C on Si's site near the interface of SiO2 on 4H-SiC(1-100), 0.3 Å into the amorphous SiO2 from interface 1, at a site bonded to 1 C + 3 O | HSE06 (remark: one site in one model; one charge is only metastable; this method missed its lab check) | transition level above valence band of amorphous SiO2 (+2/0): 1.66 eV | transition level below conduction band of amorphous SiO2 (+2/0): 5.81 eV | transition level above valence band of 4H-SiC (+1/0): -0.55 eV | transition level below conduction band of 4H-SiC (+1/0): 3.69 eV | transition level above valence band of amorphous SiO2 (+1/0): 1.60 eV | transition level below conduction band of amorphous SiO2 (+1/0): 5.87 eV
aniline adsorbed on Pt(111), with a quarter layer of O in fcc hollows (2×2), molecularly adsorbed at 0.94 per nm² | r²SCAN+rVV10 (remark: a bond of the surface opens) | net Bader charge on the adsorbate: 1.37 e | work function change on adsorption: -1.29 eV
aqueous [Ru(C5H7O2)(OH)(H2O)3], octahedral, singlet, ligand bound by 2 carbonyl O; ligand, in any protonation state: acetylacetonate | ωB97M-V/SMD//B3LYP-D4 with 12 explicit outer waters | total intrinsic atomic orbital charge on the outer waters: -0.13 e
gaseous ZnCl(hmds), name: (bis(trimethylsilyl)amido)chlorozinc | G0W0@ωB97X-D3(BJ)//ωB97X-D3(BJ) (remark: not checked against measurements) | binding energy of occupied level 8 (counted from the highest, with levels of like energy grouped): 12.9 eV | binding energy of occupied level 9 (counted from the highest, with levels of like energy grouped): 13.7 eV | binding energy of occupied level 10 (counted from the highest, with levels of like energy grouped): 14.1 eV | binding energy of occupied level 11 (counted from the highest, with levels of like energy grouped): 14.5 eV | binding energy of occupied level 12 (counted from the highest, with levels of like energy grouped): 14.7 eV | binding energy of occupied level 13 (counted from the highest, with levels of like energy grouped): 14.7 eV
H atom transfer from adsorbed N(CH3)3 to the Al-terminated Ni2Al3(10-11) surface, leaving CH3N(CH2)CH3* | r²SCAN+rVV10//rev-vdW-DF2 (remark: the same calculation in rev-vdW-DF2 missed its lab check) | activation barrier from the adsorbed reactant: 1.29 eV | energy of the transition state relative to the gas-phase reactant: 0.09 eV
TiSi2 (Cmcm), Bi migration by the vacancy mechanism, on Si's site, paired with a vacancy of Si, axes a < c < b | r2SCAN (remark: this method missed its lab check) | activation energy of diffusion at a fixed vacancy concentration: 0.36 eV
VOF3(OH)²⁻ (aq), distorted trigonal bipyramidal, doublet | ωB97M-V/SMD//B3LYP-D4 with no outer waters | intrinsic atomic orbital charge on V: 1.50 e | mean intrinsic atomic orbital charge per F ligand: -0.71 e | intrinsic atomic orbital charge on the oxo ligand: -0.76 e | intrinsic atomic orbital charge on the hydroxide ligand: -0.61 e | intrinsic atomic orbital charge on the most positive H: 0.368 e | spin population on V: 1.05
ZnO (P63mc) with B on 1.39% of the Zn sites (5.9×10²⁰ cm⁻³), periodic array of neutral dopants, at the undoped r2SCAN lattice, no spin-orbit coupling | TASK on r²SCAN geometries (remark: not checked against measurements) | band velocity relative to the undoped band's (corrected for the array's band folding, at the Fermi surface): 0.99 | spectral weight kept by the unfolded band (at the Fermi surface): 97 % | share of the band on B (at the Fermi surface): 0.3 % | share of the band on the replaced atom before doping (at the Fermi surface): 0.7 %
diamond (C), substitutional sodium atom (NaC), charge 0, spin 3/2, about Td symmetry, nucleus: C with 4 C at 1.54 to 1.55 Å, 2.54 Å from the atom with the most spin, mean of 12 alike | HSE06 | principal ¹³C hyperfine value (smallest in size): 2.76 MHz | principal ¹³C hyperfine value (middle in size): 4.05 MHz | principal ¹³C hyperfine value (largest in size): 4.11 MHz | core-polarization part of the isotropic ¹³C hyperfine coupling: -0.68 MHz
TiN (Fm-3m), diffusion of interstitial beryllium | RPBE on r²SCAN geometries (remark: not checked against measurements) | migration barrier (in all three dimensions): 1.86 eV | solution energy at the highest saddle (against bulk Be): 5.51 eV
diamond cubic Si (Fd-3m), complex formed by a substitutional carbon atom and a substitutional bismuth atom (CSi–BiSi), charge 0, spin 1/2, about C3v symmetry, nucleus: Si with 4 Si at 2.35 to 2.36 Å, 9.35 Å from the atom with the most spin, mean of 3 alike | r²SCAN on HSE06 geometries | net spin on the atom (in its Voronoi cell): 0.004 electrons
clean, distorted cubic TaN(100) surface, surface Ta atom (bonded to 5 N, and to Cl of the adsorbate; 0.5 Å below the adsorbate-free surface's top heavy atom) beside reacted SiH3Cl (split into SiH2 (on N and Ta), H (on Ta) and Cl (on Ta)), adsorbed at an areal density of 0.65/nm² | PBEsol ΔSCF on r²SCAN+rVV10 geometries (remark: its lab check passed, but had no case like this; the thin slab distorts; the surface is metastable, as it has a lower form; the slab is probably too thin, so it may be 0.4 eV off; its calibration, in a metal, may not carry over; other products may be lower) | core-level Ta 4f7/2 binding energy (from the Fermi level, calibrated to one measured line): 23.81 eV
Y-doped InSb (F-43m, 4.5×10²⁰ cm⁻³, 3.12% of In sites substituted), periodic dopant array, charge state q = 0, cell fixed to the undoped r2SCAN+rVV10 lattice, no SOC | LAK on r²SCAN geometries (remark: not checked against measurements) | band velocity relative to the undoped band's (corrected for the array's band folding, conduction band, at the level that one electron per dopant would reach): 0.96 | spectral weight kept by the unfolded band (conduction band, at the level that one electron per dopant would reach): 92 % | share of the band on Y (conduction band, at the level that one electron per dopant would reach): 1.9 % | share of the band on the replaced atom before doping (conduction band, at the level that one electron per dopant would reach): 1.6 %
MoO2Cl2 adsorbed on Mo(321) precovered with 12.6 NH per nm², 1.11 nm² cell | RPBE//rev-vdW-DF2 (remark: the same calculation in rev-vdW-DF2 missed its lab check on clean surfaces; a bond is so stretched that an adsorbate may be little more than its pieces; it may split as it lands) | adsorption energy (negative if bound): -1.76 eV
wurtzite GaN, complex formed by a beryllium dopant on a gallium site and an aluminum dopant on a gallium site (BeGa–AlGa), charge 0, spin 1/2, about Cs symmetry, nucleus: Ga with 4 N at 1.93 to 1.95 Å, 1.94 Å from the atom with the most spin, mean of 2 alike | HSE06 (remark: the isotropic part lacks core polarization) | principal ⁶⁹Ga hyperfine value (smallest in size): -94.0 MHz | principal ⁶⁹Ga hyperfine value (middle in size): -95.0 MHz | principal ⁶⁹Ga hyperfine value (largest in size): -96.0 MHz
substitutional Te on one Se site with an adjacent Se vacancy on the opposite side of free-standing monolayer 2H-WSe2 | rev-vdW-DF2 (remark: not checked against measurements) | binding energy (positive if they attract) (between neutral defects): -0.07 eV
Bi_Mo in a-MoN, mean across local environments, one per site | r2SCAN (remark: not checked against measurements; a learned potential made the glass; only 1 site gave a value; sites were chosen for an easy hop of the host's atom) | activation energy of the vacancy hop relative to Mo's own (barrier difference less binding): -3.16 eV
Aurivillius-phase SrBi2Ta2O9 (Cmc21), interstitial Cr | r2SCAN | Bader charge of the Cr atom (defect charge +6): 2.20 e | Bader charge of the Cr atom (defect charge +5): 2.09 e | Bader charge of the Cr atom (defect charge +4): 1.96 e | Bader charge of the Cr atom (defect charge +3): 1.76 e | Bader charge of the Cr atom (defect charge +2): 1.61 e | Bader charge of the Cr atom (defect charge +1): 1.52 e
initially bare α-Al2O3(0001), then modified (added HF: 0.7 per nm²), recoil ejection of F from the surface, F knocked outward at 0° to the surface normal, no atom higher, 1 F-Al bond to the substrate, 1.37 nm² supercell at 0 K | r²SCAN molecular dynamics (remark: not checked against measurements; the fragment may still share charge with the slab where its flight was stopped; from the kinematics of one elastic head-on hit from behind, so not a sputtering threshold) | minimum He ion energy to give the threshold recoil: 14.0 eV | minimum Ne ion energy to give the threshold recoil: 8.07 eV | minimum Ar ion energy to give the threshold recoil: 9.23 eV | minimum Kr ion energy to give the threshold recoil: 13.4 eV | minimum Xe ion energy to give the threshold recoil: 18.3 eV | minimum electron energy to give the threshold recoil: 65.6 keV
a-InGaZnO (In:Ga:Zn = 1:1:2), O atom (neighbours Ga at 1.84 Å (which has 3 O), In at 2.09 Å (5 O), Zn at 2.16 Å (4 O), In at 2.39 Å (7 O); 2.54 Å from the defect) at an O vacancy holding one H (charge -1; as H on metal; the missing O was bonded to 1 In, 1 Ga and 1 Zn; nearest metals Ga at 1.7 Å, In at 2.2 Å, Zn at 2.4 Å, Zn at 3.1 Å and Zn at 3.2 Å) | HSE06 on r²SCAN geometries (remark: such values missed their lab check; a learned potential made the glass; it may ionize in a larger cell; metals trap two of the electrons, and in HSE06 such forms are almost never as stable as charge +1; the sign means little, as η is near 1) | quadrupole coupling C_Q of ¹⁷O: -3.56 MHz | field-gradient asymmetry η: 0.82
amorphous Ga-Zn-O with Ga:Zn = 1:5, Zn atom (bonded to 4 O; 3.14 Å from the defect) at an O vacancy (charge 0; the missing O was bonded to 4 Zn; nearest metals Zn at 1.6 Å, Zn at 1.7 Å, Zn at 1.7 Å, Zn at 2.0 Å and Zn at 3.1 Å) | r2SCAN (remark: such values missed their lab check; a learned potential made the glass) | quadrupole coupling C_Q of ⁶⁷Zn: 22.8 MHz | field-gradient asymmetry η: 0.88
rutile SnO2 (P42/mnm), Al on Sn's site next to In on Sn's site, charge -1, spin 1/2, about Cs symmetry, nucleus: Al with 6 O at 1.86 to 2.06 Å, part of the defect, 2.06 Å from the atom with the most spin | DD-PBE0 on HSE06 geometries | quadrupole coupling eQVzz/h of ²⁷Al: -2.69 MHz | net spin on the atom (in its Voronoi cell): -0.008 electrons
wurtzite ZnO (P63mc), Na on Zn's site next to S on O's site, charge +1, C1 symmetry | PBEsol at r²SCAN's lattice | bond length S-O (at the defect): 1.725 Å
wurtzite-type AlN with zinc substituted on 8.33% and tin on 8.33% of the cation sites, stress-free, single Al40Zn4Sn4N48 special quasirandom structure, lowest-barrier path found without constraints for polarization reversal in 48 formula units | r²SCAN+rVV10 (remark: not checked against measurements) | switching barrier: 93.4 meV per formula unit
hexagonal La2O3 (P-3m1), Zr on La's site next to interstitial H, charge +1, spin 1/2, about C1 symmetry, nucleus: Zr with 5 O at 2.05 to 2.22 Å and 1 H at 2.42 Å, part of the defect, 2.42 Å from the atom with the most spin | PBEsol on HSE06 geometries (remark: this charge is never the stable one) | net spin on the atom (in its Voronoi cell): 0.257 electrons
a-InGaZnO (In:Ga:Zn = 3:2:1), In atom (bonded to 6 O; to 5 O without the defect; 2.99 Å from the defect) at an O vacancy (charge +2; the missing O was bonded to 4 In; nearest metals In at 2.2 Å, In at 2.4 Å, In at 2.5 Å, In at 2.5 Å and In at 3.0 Å) | r2SCAN (remark: such values missed their lab check, which had only other elements; a learned potential made the glass) | quadrupole coupling C_Q of ¹¹⁵In: 232 MHz | field-gradient asymmetry η: 0.59
bulk AlAs (F-43m) in which Zn substitutes for 6.25% of the Al (N_Zn = 1.4×10²¹ cm⁻³), regularly spaced neutral dopants, constrained to the pristine r2SCAN cell, no SO coupling | HSE06 on r²SCAN geometries (remark: not checked against measurements) | shift of the valence band edge on doping (aligned at the host's cores): 0.174 eV | spectral weight kept by the valence band edge: 93 % | share of the valence band edge on Zn: 3.7 % | shift of the conduction band edge on doping (aligned at the host's cores): 0.108 eV | spectral weight kept by the conduction band edge: 99 % | share of the conduction band edge on Zn: 2.6 %
gaseous IrO(C2H4)(acac), acac: acetylacetonate | PBE0-D3(BJ)//ωB97X-D3(BJ) (remark: the singlet is spin-contaminated, so the true gap may be twice this; strong spin-orbit coupling is left out) | energy of the singlet relative to the triplet: 30.4 kJ/mol
β-Si3N4(0001) with 6.0 NH2 and 6.0 NH per nm², band of the antisymmetric N-H stretch of weakly hydrogen-bonded NH2 bonded to Si (3 modes per cell) at the reacting site before the step N-H* + Mo(NtBu)2(NMe2)2 → N-Mo(NtBu)2(NMe2)* + HNMe2, 1.5 nm² cell | rev-vdW-DF2 (remark: such values missed their lab check in r2SCAN+rVV10) | harmonic wavenumber (intensity-weighted mean): 3491 cm-1
amorphous Ga-Zn-O with Ga:Zn = 1:2, Zn atom (bonded to 4 O; to 3 O without the defect; 2.74 Å from the defect) at interstitial H (charge -1; as a hydroxyl; nearest metals Ga at 2.4 Å, Zn at 2.4 Å, Zn at 2.5 Å, Zn at 2.6 Å and Zn at 2.7 Å) | r2SCAN (remark: not checked against measurements; a learned potential made the glass; metals trap two of the electrons, and in HSE06 such forms are almost never as stable as charge +1; without the cell's charged background, about 0.2 eV higher per unit of positive charge; with the core hole its sign may differ) | initial-state Zn 1s binding-energy shift (relative to its element's mean in the defect-free film): 0.48 eV | initial-state Zn 1s binding-energy shift (relative to the same atom without the defect): -0.34 eV
2H-AlN, complex formed by an oxygen dopant on a nitrogen site and a boron dopant on an aluminum site (ON–BAl), charge 0, spin 1/2, about Cs symmetry, nucleus: Al with 4 N at 1.88 to 1.93 Å and 1 B at 2.46 Å, 2.46 Å from the atom with the most spin, mean of 2 alike | HSE06 (remark: the isotropic part lacks core polarization) | principal ²⁷Al hyperfine value (smallest in size): 0.34 MHz | principal ²⁷Al hyperfine value (middle in size): -16.7 MHz | principal ²⁷Al hyperfine value (largest in size): -17.0 MHz
bare Ru(0001), band of the rock of CH3 bonded to Ru and Si (mixed with the rock of CH3 bonded to Si; the highest in wavenumber of 3 such; one mode per cell) at the reacting site after the step SiHMe3 → SiMe3* + H*, 1.0 nm² cell | PBEsol (remark: such values missed their lab check in r2SCAN+rVV10; the product may have lower forms) | harmonic wavenumber: 795 cm-1